crystal; symmetry; method; result
tetragonal Fe₂TiP₂; I4/mmm, #139; r²SCAN; "D_calc 6.17 g cm⁻³; formation energy ΔE_cp relative to the most competing phases 154 meV/atom; crystal binding energy relative to isolated atoms 4.77 eV atom⁻¹; DOS at E_F 0.48 per eV per atom"
PoSeS; R3m; r2SCAN+rVV10; "D_calc 6.29 g cm⁻³; formation energy ΔE_cp relative to the most competing phases -21 meV/atom; crystal binding energy relative to isolated atoms 2.84 eV atom⁻¹"
orthorhombic Fe₂Sr₃SiO₈; Pmc2₁, #26; r2SCAN+U; "D_calc 4.81 g cm⁻³; formation energy ΔE_cp relative to the most competing phases 39 meV/atom"
orthorhombic CrFeMgO₄; Imma, #74; r2SCAN+U; "D_calc 4.39 g cm⁻³; formation energy ΔE_cp relative to the most competing phases 19 meV/atom"
Mo3B; P422; r²SCAN; "D_calc 9.37 g cm⁻³; formation energy ΔE_cp relative to the most competing phases 229 meV/atom; crystal binding energy relative to isolated atoms 5.80 eV atom⁻¹; DOS at E_F 0.59 per eV per atom"
cubic SnRhCoZr; F-43m, #216; r²SCAN; "D_calc 9.37 g cm⁻³; crystal binding energy relative to isolated atoms 5.41 eV atom⁻¹; DOS at E_F 0.16 per eV per atom"
tetragonal Ba₃Si₄H₂; P4₂/mnm, #136; r²SCAN; "D_calc 3.83 g cm⁻³; formation energy ΔE_cp relative to the most competing phases 70 meV/atom; crystal binding energy relative to isolated atoms 3.72 eV atom⁻¹"
tetragonal YbBrF; P4/nmm, #129; r²SCAN; "D_calc 7.32 g cm⁻³; formation energy ΔE_cp relative to the most competing phases -41 meV/atom; crystal binding energy relative to isolated atoms 4.56 eV atom⁻¹"